Computed values

At the r²SCAN level, an O vacancy near the interface of amorphous Al2O3 on bixbyite In2O3(001) (5.2 Å into the amorphous Al2O3 from interface 1, total charge +2, reaction: H in the O vacancy + H on a nearby anion → the vacancy + H2) (remark: one path at one site in one model; only H's modes are counted, with one too many at the saddle; not checked against measurements) shows a ΔE_ZPE‡ (forward, H) of -0.114 eV, a zero-point vibrational energy (ZPVE) correction to the forward barrier height, deuterium case of -0.081 eV, a change in reverse barrier height due to zero-point energy, H case of -0.054 eV, a zero-point vibrational energy correction to the reverse activation barrier, deuterium isotope of -0.038 eV, a ZPE correction to the reaction energy (H) of -0.060 eV and a ZPE correction to ΔE_rxn with D in place of H of -0.042 eV.

According to RPBE ΔSCF on r2SCAN+rVV10 geometries, a surface Ti atom (bonded to H and 5 N; 0.1 Å above the adsorbate-free surface's top heavy atom) beside reacted HBr (split into Br (on Ti) and H (on Ti)) on bare TiN(100) surface (adsorption density 0.86 nm⁻²) (remark: its lab check passed, but had no case like this; its calibration, in a metal, may not carry over; other products may be lower) has a binding energy of the Ti 2p3/2 photoemission line (zero at the Fermi level, calibrated using one measured line) of 454.94 eV.

At the PBE0-D3(BJ)/SMD//B3LYP-D4 with 12 explicit outer waters level, the aqueous equilibrium [Ru(C2H5O7P2)(H2O)4] ⇌ [Ru(C2H5O7P2)(OH)(H2O)3]⁻ + H⁺ (ligand, in any protonation state: 1-hydroxyethane-1,1-diphosphonate) (remark: the same calculation in ωB97M-V/SMD missed its lab check; the method's mean absolute error on like measurements is 2.2 log units) shows a pKa (25 °C) of 4.1.

According to LAK on r2SCAN geometries, a Ga atom (bonded to 4 O; 2.98 Å from the defect) at interstitial H (charge +1; as a hydroxyl; nearest metals In at 2.5 Å, Zn at 2.5 Å, Zn at 2.7 Å, Zn at 2.7 Å and In at 2.7 Å) in a-InGaZnO4 (cooling rate 270 K/ps) (remark: such values missed their lab check; a learned potential made the glass) has a ⁷¹Ga quadrupolar coupling constant C_Q of 20.2 MHz.

At the binary-encounter-Bethe (BEB) theory on Hartree-Fock orbitals with an ωB97M-V threshold level, gaseous aniline (remark: not checked against measurements) shows an energy of the electron-impact ionisation cross-section maximum of 74 eV.

At the PBEsol ΔSCF on r2SCAN+rVV10 geometries level, a Mo atom (in Cl2MoO2; bonded to 2 O and 2 Cl, and to 2 Ru of the surface) of reacted MoO2Cl2 (split into Cl2MoO (on Al and Ru) and O (on Al and Ru)) on bare RuAl(110) surface (adsorption density 1.00 nm⁻²) (remark: its lab check passed, but had no case like this; its calibration, in a metal, may not carry over; other products may be lower; less sure for a transition metal in a compound) shows a binding energy of the Mo 3d5/2 photoemission line (zero at the Fermi level, calibrated using one measured line) of 229.19 eV.

According to HSE06-D3(BJ)//r2SCAN+rVV10 with a CCSD(T) cluster correction, the etch step (*O)3Si(OH) + HF(g) → (*O)3SiF + H2O(g) (HF replacing OH, with a neighbouring group of the surface as the proton's relay) on α-quartz SiO2(10-10) with 7.6 vicinal silanols per nm² (A_cell = 1.31 nm²) (remark: not checked against measurements) has an adsorption energy E_ads before reaction (negative = exothermic) of -0.61 eV, an E_rxn (non-interacting products minus non-interacting reactants) of -0.02 eV, a ΔE_rxn from isolated reactants to adsorbed products (before desorption) of -0.35 eV and a desorption energy E_des of the volatile product of 0.33 eV.

According to r2SCAN with semicore states, a Zn atom (bonded to 5 O at 1.92 to 2.27 Å) in amorphous multicomponent oxide with In, Ga and Zn cations in a mole ratio of 1:1:4 (non-defective cell, melt-quench realization 3) (remark: such values missed their lab check; a learned potential made the glass) has a ⁶⁷Zn C_Q of -16.3 MHz.

At the LAK + Landauer transport level, an interstitial O impurity at the (1 -4 0)/(-10 -2 7) asymmetric Σ51 boundary, 48.9°, in bcc Mo (site ranked 2 of 121 by stability with a machine-learned interatomic potential (1 = most stable), 0.81 solute atoms/nm²) (remark: the same calculation in r2SCAN missed its lab check on pure metals' clean boundaries) shows a RA_doped − RA_clean of 0.041 fΩ m², a specific resistance of 1.11 fΩ m², a 1 − T̄ for electrons incident from the (1 -4 0) grain (T̄ = mean transmission probability) of 57.4 %, a 1 − T̄ for electrons incident from the (-10 -2 7) grain (T̄ = mean transmission probability) of 55.4 % and an area-normalised Landauer conductance, G/A of 0.5094 ×10¹⁵ S/m².

According to ωB97M-V//PBE0-D3(BJ), the gas-phase reaction SiI3CH3 → CH3 + SiI3 (remark: not checked against measurements) has a ΔH_r(T = 298 K) of 360.9 kJ mol⁻¹.

At the r²SCAN level, Sb on Pb's site in Pb2ZrTiO6 [R3m] (on the 3a site with 9 O neighbours at a mean 2.77 Å) shows an antimony Bader net charge at a total defect charge of +3 of 2.85 e and an antimony Bader net charge at a total defect charge of +1 of 1.95 e.

According to r2SCAN+rVV10, Sc-doped t-Hf0.5Zr0.5O2 (P42/nmc) with 6.25% cation substitution, 1.56% charge-compensating and 3.12% uncompensated O vacancies per O site (fully relaxed, single Hf15Zr15Sc2O61 SQS) has a Q_Bader(Sc), mean of 2.12 e, a Q_Bader(Hf), mean of 2.73 e, a Q_Bader(Zr), mean of 2.54 e and a Q_Bader(O), mean of -1.36 e.

According to PBE0-D3(BJ), the gas-phase reaction AlMe3(OH2) → AlMe3 + H2O has an Al-O bond length to the leaving ligand in the reactant of 2.061 Å, a Wiberg-Mayer bond order to the leaving group (total) of 0.31, a relaxed force constant of the breaking bond of 69 N/m, a total Bader charge of the departing ligand in the reactant complex of 0.00 e and an electronic bond dissociation energy without fragment relaxation of 84 kJ mol⁻¹.

At the r2SCAN+rVV10 level, a surface Ti atom (bonded to 7 Si, and to N of the adsorbate; 0.2 Å above the adsorbate-free surface's top heavy atom; one of 2 alike) beside reacted Sn(NMe2)4 (split into C2H6NSn (on Si and Ti), 2 × C2H6N (on Ti) and C2H6N (on Si)) on clean C54-TiSi2(001) slab (adsorption density 0.64 nm⁻²) (remark: the thin slab distorts; the surface is metastable, as it has a lower form; other products may be lower) shows a minimum Ti–Si bond length of 2.67 Å, a longest Ti–Si bond length of 2.85 Å and a length of the Ti-N bond to the adsorbed species of 2.01 Å.

At the PBEsol level, rutile TiO2 with 2 Sb for Ti and 2 N for O in 8 formula units (lowest arrangement found, stress-free, space group Cm, the ideal rutile cell's axes a ≤ b, single domain at 0 K and fixed strain) (remark: the same calculation in r2SCAN+rVV10 missed its lab check; functionals disagree on whether it's polar; seems to include a switch that may be irreversible; the cell is polar, so this may be a frozen ferroelectric's response; undoped rutile TiO2 comes out much too soft) shows a dielectric constant along b between fields of ±1 MV/cm of 189, a ΔP_b at 1 MV/cm (stiffer polarity) of 10.26 μC/cm2, a stored energy density at 1 MV/cm along the b axis for the stiffer field polarity of 4.36 J/cm³, a P_ind along b at 1 MV/cm (softer field polarity) of 22.99 μC/cm2 and a stored energy density ∫E dP from 0 to 1 MV/cm along b, on the softer side of the P–E curve of 5.59 J/cm³.

At the HSE06 ΔSCF on r2SCAN+rVV10 geometries level, a C atom (bonded to 2 H, C and Al; one of 3 alike) of intact adsorbed AlEt3 on a-HfO2 with OH coverage of 6.7 nm⁻² (adsorption density 0.84 nm⁻²) (remark: its lab check passed, but had no case like this; one small patch, and a learned potential made the glass) shows a binding energy E_b of the carbon 1s level with respect to the vacuum level of the surface without adsorbates (calibrated to one measured line) of 287.49 eV.

According to HSE06, N on O's site next to interstitial H in α-Al2O3 [R-3c] (charge -1, spin 1/2, about C1 symmetry, nucleus: O with 4 Al at 1.83 to 2.00 Å and 1 H at 2.02 Å, 2.02 Å from the atom with the most spin) (remark: this charge is never the stable one) has an isotropic part of the ¹⁷O hyperfine tensor of -40.9 MHz, an A_dip(¹⁷O) (A∥ = A_iso + 2A_dip) of -10.0 MHz, an oxygen-17 quadrupole coupling constant (QCC) of 1.93 MHz, a nuclear quadrupole coupling asymmetry η of 0.27, a Voronoi spin population of the atom of 0.055 electrons and an atomic s spin population ρ_s (PAW sphere) of 0.005 electrons.

At the rev-vdW-DF2 level, an adlayer of SiCl on Ni/Si-terminated NiSi(111) (1.16 nm² cell) (remark: not checked against measurements; the surface itself rearranges; at best metastable in rev-vdW-DF2) shows an adlayer formation energy per adsorbate at 11.2 nm⁻², from SiH4(g), HCl(g) and H2(g) of -0.77 eV.

According to harmonic transition-state theory on rev-vdW-DF2, Al(CH3)2ClF* → Al(CH3)2Cl* + F* on the Al-terminated Al3Ta(110) surface (remark: this method missed its lab check on barriers; the barrier may be too low, as DFT didn't follow the whole path) has a log10 of the forward rate constant in s⁻¹ at 200 °C of 1.7, a log10 of the forward rate constant in s⁻¹ at 300 °C of 3.6, a log10 of the forward rate constant in s⁻¹ at 400 °C of 4.9 and a log10 of the reverse rate constant in s⁻¹ at 300 °C, per site at unit coverages of 6.3.

According to r2SCAN ΔSCF on r2SCAN+rVV10 geometries, a surface Si atom (bonded to 3 Si, and to O of the adsorbate; 0.3 Å below the adsorbate-free surface's top heavy atom) beside reacted HCOOH (split into CHO2 (on Si) and H (on Si)) on bare Si(100), with buckled dimers (p(2×2)) (coverage 0.85 per nm²) (remark: other products may be lower) has a binding energy E_b of the silicon 2p3/2 level with respect to the vacuum level of the surface without adsorbates (calibrated to one measured line) of 105.17 eV, a Si 2p3/2 relative binding energy (substrate line set to zero) of 0.93 eV, a Si 2p3/2 core-level shift excluding final-state screening, relative to the same line of the substrate of 0.61 eV and a ΔBE_final(Si 2p3/2) vs. substrate peak of 0.32 eV.

According to B2GP-PLYP-D3(BJ)//ωB97X-D3(BJ), Rh(allyl)(g) → Rh(g) + allyl(g) (remark: not checked against measurements; a ground state's spin is unsure; an atom's spin-orbit lowering may be too small) has a 0 K bond dissociation energy of 3.29 eV.

According to r2SCAN-D4/SMD//B3LYP-D4 with 12 explicit outer waters, the aqueous equilibrium [Cd(HO2)(H2O)5]⁺ ⇌ [Cd(H2O2)(OH)2(H2O)3] + H⁺ (ligand, in any protonation state: peroxide) (remark: the same calculation in ωB97M-V/SMD missed its lab check; the method's mean absolute error on like measurements is 2.6 log units; a species often fell apart among outer waters) has a pKa (25 °C) of 6.8.

At the G₀W₀@r2SCAN + r2SCAN+rVV10 relaxation energies level, a Sn_Te center in 2H-MoTe2 (remark: a charge may not be stable; not converged with the cell's size; not checked against measurements) shows an E(-1/-2) - E_VBM of 0.89 eV.

According to PBEsol, tetragonal (P42/nmc) ZrO2:Dy with Dy at a cation-site fraction of 18.8% and compensating V_O at an O-site fraction of 4.69% (fully relaxed, single Zr26Dy6O61 SQS) (remark: not checked against measurements; nearer to cubic than to tetragonal) has a minimum pseudocubic lattice parameter of 5.129 Å, an intermediate pseudocubic lattice constant of 5.134 Å and a longest pseudocubic lattice constant of 5.136 Å.

According to LAK on r2SCAN geometries, an O atom (bonded to 4 Zn; 3.27 Å from the defect) at an O vacancy (charge +2; the missing O was bonded to 1 In, 2 Ga and 1 Zn; nearest metals Zn at 2.3 Å, In at 2.6 Å, Ga at 2.8 Å, Ga at 2.9 Å and Ga at 3.1 Å) in amorphous In-Ga-Zn oxide (In:Ga:Zn = 1:3:6) (remark: such values missed their lab check; a learned potential made the glass; the sign means little, as η is near 1) has a ¹⁷O quadrupolar coupling constant C_Q of -1.52 MHz.

According to r2SCAN on r2SCAN+rVV10 geometries, a surface Si atom (bonded to 3 N, and to F of the adsorbate; 0.2 Å below the adsorbate-free surface's top heavy atom) beside reacted HF (split into F (on Si) and H (on N)) on pristine β-Si3N4(0001) (adsorption density 0.67 nm⁻²) (remark: the surface is metastable, as it has a lower form; other products may be lower) has a ground-state q_Bader(Si) of 3.13 e and an atoms-in-molecules (AIM) charge on Si with the core vacancy present and its charge counted of 3.18 e.

At the PBE0-D3(BJ) on r2SCAN+rVV10 geometries level, the reaction B-C + H2O → B-OH + H-C of one molecule with one B-C bond in amorphous SiBCN containing 8 atomic percent hydrogen (modeled as Si28B24N54C8H10) (one bond picked for low TS energy, r = 1.59 Å, attacked B coordination: 2 N + 1 C, leaving C coordination: 3 B + 1 Si (99°, 116°, 126° to the bond)) (remark: barely checked against measurements; the glass is a bond-switching model; this glass's gap and easiest reactions may be those of defects; probably about 0.2 eV too low, to judge by coupled cluster on molecules) shows an energy of the activated complex relative to the free gas and the bare glass of -0.09 eV and a ΔE‡ relative to the molecule's lowest minimum beside the bond of 1.11 eV.

At the r2SCAN+rVV10 level, SiF2 on clean Co(0001) (molecular adsorption, coverage 1.19 nm⁻²) (remark: a lower site may have been missed) shows a surface deformation energy of 0.02 eV, an adsorbate contribution to the deformation energy of 0.00 eV, an adsorbate-slab interaction energy, excluding deformation energies of -2.72 eV, an E_c^nl contribution to E_ads of -0.25 eV, a ΔE_ZPE on adsorption of 0.05 eV and a highest harmonic vibrational frequency of the adsorbate of 872 1/cm.

At the r2SCAN on r2SCAN+rVV10 geometries level, a C atom (in C6H6N; bonded to H and 2 C; C-C 1.38 to 1.40 Å; one of 2 alike) of the adsorbed product of the step OH* + aniline → NHPh* + H2O on OH-terminated bixbyite Y2O3(111) with a bridging OH density of 3.1 nm⁻² (adsorption density 0.52 nm⁻²) (remark: the product may have lower forms) shows a ground-state q_Bader(C) of 0.00 e, an atoms-in-molecules (AIM) charge on C with the core vacancy present and its charge counted of -1.22 e, a number of electrons gained by the adsorbate on core-hole formation from Bader analysis, which overestimates the charge transfer of 0.17 and a range (max − min) of C 1s shifts over like atoms in the initial-state approximation of 0.15 eV.

At the HSE06 level, missing O atom with N added, near the boundary of amorphous SiO2 on amorphous InGaZnO4 (z = 6.4 Å into amorphous InGaZnO4, with z = 0 at interface 1) (remark: one site in one model; a nearby site is lower; a lower state of another sort isn't counted; a lower structure may be missing; includes a wider rearrangement of the stack; an unsure charge correction; not checked against measurements) shows a passivation reaction energy at the midgap Fermi level of amorphous InGaZnO4, chemical potential set by N2 molecules (negative if exothermic) of -0.36 eV and a reaction energy for passivating the defect with NH3 and liberating 3/2 H2, Fermi level at the middle of the amorphous InGaZnO4 band gap (exothermic negative) of 0.76 eV.

At the r2SCAN+rVV10//rev-vdW-DF2 level, the surface reaction SiH3SiH_ads → SiH3_ads + SiH_ads on tetragonal MoSi2(112), Si termination (remark: not checked against measurements; the surface itself rearranges) shows a Δ_rE for separately adsorbed species of -0.37 eV.

At the RPBE//rev-vdW-DF2 level, H2* → 2 H* on C2H5-precovered Ru(10-15) (5.9 C2H5/nm²) (slab cell with a surface area of 1.35 nm²) (remark: the barrier may be too high, as the path starts above the reactants' lowest state; counts from the reactant's rearranged layer; the top may be too high, as its layer is in a higher form than the reactant's; the search may have missed a lower arrangement of the layer) shows an apparent activation barrier, referenced to the gas-phase reactant of 0.83 eV and a transition-state energy relative to that on the clean surface, both referenced to the gas phase of 1.11 eV.